Calculated properties

Cs$_4$AuBr$_2$Cl in P2/m | r²SCAN | length of lattice vector a: 8.851 Å | lattice constant b: 5.103 Å | cell length c: 8.862 Å | ρ$_{calc}$: 4.063 g/cm3 | average nearest-neighbor distance ⟨d$_{NN}$⟩: 3.584 Å | conventional-cell β: 109.4 deg
ordered ZrS$_{0.5}$SeTe$_{0.5}$ in Cm, under uniaxial strain of -0.5% in the [010] direction | r2SCAN+D3(BJ) | length of lattice vector a: 14.38 Å | lattice constant b: 3.782 Å | cell length c: 6.589 Å | ρ$_{calc}$: 5.207 g/cm3 | average nearest-neighbor distance ⟨d$_{NN}$⟩: 2.657 Å | shortest Zr–neighbor distance in the first coordination shell: 2.560 Å